Simulation summary

Sr3Pt2Sn3 in #63 was studied in r2SCAN (remark: metallic, and in good metals electrons carry most of the heat), where its bulk-to-shear modulus ratio equals 2.26, its longitudinal wave velocity equals 3.37 km/s, its transverse speed of sound equals 1.78 km/s, its average elastic wave velocity vm equals 1.99 km/s, its θ_Debye equals 197 K and its minimum lattice thermal conductivity equals 0.43 W/mK.
LaYIrGe2 in #12 was studied in r2SCAN (remark: metallic, and in good metals electrons carry most of the heat), where its bulk-to-shear modulus ratio equals 2.12, its longitudinal wave velocity equals 4.22 km/s, its transverse speed of sound equals 2.27 km/s, its average elastic wave velocity vm equals 2.54 km/s, its θ_Debye equals 265 K and its minimum lattice thermal conductivity equals 0.60 W/mK.